Within r²SCAN+rVV10, the (20-3) La$_5$Te$_5$S$_2$ surface [No. 12] is found to have a work function of 3.98 eV.

Within r²SCAN+rVV10, a (510)-oriented surface of PrPd2Sn4 [Cmcm] is found to have a work function of 4.18 eV.

Within DFT (r2SCAN), the (311) EuY$_2$O$_4$ surface [No. 227] is found to have a work function of 2.56 eV.

Within DFT (r2SCAN), the (105) surface of Mn4RuAl5 [Pmmm] is found to have a work function of 4.64 eV.

the (012) Tb$_2$Al surface [No. 62] was studied in DFT (r2SCAN), where its work function equals 3.05 eV.

The (111) surface of ZrPd [Cmcm] was studied in r²SCAN+rVV10, where its work function equals 4.00 eV.

Within DFT (r2SCAN), the (10-1) surface of Ba2CaGe2N2 [P21/m] is found to have a work function of 2.33 eV.

the (101) TcCoGe$_4$ surface [No. 140] (spin polarisation off) was studied in DFT (r2SCAN), where its work function equals 4.41 eV.

Within DFT (r2SCAN), the (010) TaCuAl surface [No. 38] is found to have a work function of 4.53 eV.

Within DFT (r2SCAN), the (111) W surface [No. 223] is found to have a work function of 4.33 eV. Experimentally, W (phase not stated) has a work function of 4.6 eV (single crystal, (111) face, surface structurally changed by prolonged high-temperature outgassing; relative to W foil taken as 4.55 eV).

the (110) RuSi$_2$ surface [No. 64] was studied in DFT (r2SCAN), where its work function equals 4.96 eV.

The (01-18) surface of Ge3Te4 [R-3m] was studied in r²SCAN+rVV10, where its work function equals 4.61 eV.